Simulation summary

## TiCo$_{3}$Al$_{2}$ [Cmmm, no. 65], neutral vacant titanium site, relative to the pure elements, supercell of 36 atoms
DFT (PBEsol) results
ΔE$_{f}$: 3.22 eV

## La$_{4}$Ga$_{3}$Sn [Pmm2, no. 25], zinc incorporated on the gallium sublattice (site 1 of 3), 1-in-12 replacement
DFT (PBEsol) results
N(E) within ~0.4 eV of E$_{F}$: 1.038 states/eV per atom

## CsLaTe$_{2}$ [R-3m, no. 166]
PET-OMat-S+D3(BJ) (machine-learned potential) results
c$_{44}$: 18.07 GPa
Poisson's ratio ν$_{H}$ in the Hill approximation: 0.272
longitudinal sound velocity v$_{l}$ (polycrystalline): 2.948 km/s
aggregate shear-wave velocity V$_{S}$: 1.651 km/s
θ$_{D}$ from elastic constants: 157.1 K

## TaWN2 [P3m1], (11-20) surface, 4.5 Å film
hybrid DFT (HSE06) results
remark: doubtful: the cells may differ in a second way, such as a distortion that only some of them made, so their differences needn't come from the stated change
theoretical electronic band gap: 0.00 eV

## Ru$_{2}$NiAgAl$_{6}$ [Amm2, no. 38], neutral vacant ruthenium site (next to 9 Al, 1 Ni and 4 Ru), relative to the pure elements, supercell of 30 atoms
hybrid DFT (HSE06) results
remark: doubtful: it includes the strain energy of another functional's geometry
ΔE$_{f}$: 2.65 eV

## Nb$_{3}$Se$_{2}$ [I4/mmm, no. 139], nanosheet, layer count 1
DFT-LDA results
cleavage energy: 0.23 J/m²

## MgCoGa$_{2}$ [P2$_{1}$/c, no. 14]
DFT-LDA results
remark: doubtful: it includes the strain energy of another functional's geometry
formation energy from the elements: -0.33 eV atom⁻¹

## LuAuIn [P31m, no. 157], gallium incorporated on the gold sublattice (next to 3 In and 6 Lu), 1-in-9 replacement
MACE-MPA-0 (machine-learned potential) results
substitutional energy: 0.83 eV

## Sc6As3Sb2Bi [C2/m]
DFT (r2SCAN) results
formation energy from the elements: -1.30 eV atom⁻¹

## YAsO [Imm2], (100) surface, 7.8 Å film
DFT (PBEsol) results
N(E) within ~0.2 eV of E$_{F}$: 0.125 states/eV per atom

## Ag2Si2Tb [I4/mmm]
DFT (r2SCAN) results
net spin moment: 1.19 μ_B/atom

## CaTaN$_{2}$ [R-3m, no. 166], (10-10) surface plane, 5.4-Å-thick slab
DFT-LDA results
remark: doubtful: it includes the strain energy of another functional's geometry
surface formation energy: 2.39 J/m²

## Ga$_{5}$P$_{2}$As$_{2}$Sb [Cm, no. 8]
DFT (PBEsol) results
formation energy from the elements: -0.29 eV atom⁻¹

## Li5IrO4 [C2/m], neutral H interstitial, 30-atom cell
MS1 results
N(E) within ~0.4 eV of E$_{F}$: 0.190 states/eV per atom
degree of spin polarisation around E$_{F}$: -84.29 %
net spin magnetisation per cell: 5 μ_B
largest on-site spin moment: 1.353 μ_B

## Hf$_{10}$Ga$_{6}$C [P-31m, no. 162], (11-20) surface plane, 7.9-Å-thick slab
hybrid DFT (HSE06) results
work function φ: 4.50 eV

## ScRu$_{2}$Bi, (110) thin film, about 9 Å thick, with iron in place of the outermost ruthenium
DFT (PBEsol) results
theoretical electronic band gap: 0.00 eV

## Nb$_{2}$RuPd$_{5}$ [Pbam, no. 55], neutral interstitial nitrogen atom, relative to the pure elements, supercell of 32 atoms
DFT (PBEsol) results
ΔE$_{f}$: 0.70 eV

## SrAu$_{10}$Zn$_{2}$ [P-1, no. 2]
HSE12s results
N(E) within ~0.4 eV of E$_{F}$: 0.247 states/eV per atom

## Ga5Al2As4Sb3 [Cm], S substituting for As (site 4 of 4), 1 in 12
hybrid DFT (HSE06) results
theoretical energy gap between occupied and unoccupied states: 0.000 eV

## Sc3C2 [P-3m1], neutral Sc vacancy (3-fold site), 35-atom cell
DFT (r2SCAN) results
N(E) within ~0.4 eV of E$_{F}$: 0.401 states/eV per atom

## InSb-IV [Cmcm, no. 63], lithium incorporated on the indium sublattice (site 1 of 2), 1-in-12 replacement
DFT (PBEsol) results
N(E) within ~0.4 eV of E$_{F}$: 0.383 states/eV per atom

## YHBrI, neutral Br vacancy in a sheet, 36-atom cell
DFT (r2SCAN) results
remark: doubtful
electron affinity: 3.22 eV

## Al5As4Sb [Cm], S substituting for As (site 2 of 2), 1 in 12
DFT (r2SCAN) results
cell length a: 7.065 Å
unit cell dimension b: 20.32 Å
c: 4.078 Å
average of the 4 shortest interatomic distances from the doping site: 2.475 Å
atomic volume change ΔΩ/Ω$_{0}$: -1.035 %

## Sc$_{2}$Pt$_{10}$SbAs [I4/mmm, no. 139]
DFT-LDA results
remark: doubtful: it includes the strain energy of another functional's geometry
alloy formation enthalpy from the P4/mmm parent compounds ScPt$_{5}$Sb and ScPt$_{5}$As: 14.65 meV/atom